Na₂RuSbO₆ [R3̄, #148] / HSE06 hybrid DFT / calculated minimum direct energy gap: 2.36 eV / calculated density: 4.78 g/cm^3
NaSbTeSe [Pm, #6] / HSE06+D3 / calculated minimum direct energy gap: 0.33 eV / calculated density: 5.24 g/cm^3 / decomposition energy ΔEd (compound minus competing phases): 11 meV per atom
Tl₂MgCl₄ [Pbam, #55] / HSE06 hybrid DFT / calculated minimum direct energy gap: 3.77 eV
NaLiB₂O₄ [P2₁/c, #14] / HSE06 hybrid DFT / calculated minimum direct energy gap: 7.12 eV